Calculated properties

When the (11-20) surface of RbLi2AcBi2 (space group P-3m1) (7.3 Å film) is calculated with DFT-HSE06, the electron affinity is 2.7 eV.

When a (100)-oriented surface of MgZn2S3 (space group Cmc2_1, orthorhombic) (11.6 Å thick layer) is calculated with DFT-PBEsol, the electron affinity is 3.6 eV.

We ran DFT-r2SCAN on a two-dimensional (2D) nanosheet of gallium telluride (space group R-3m, rhombohedral) (2 ML) and found that its electron affinity is 3.9 eV.

We ran DFT-r2SCAN on a (110)-oriented surface of CaPtAs (space group Pmc2_1, orthorhombic) (7.8 Å thick layer) and found that its electron affinity is 3.3 eV.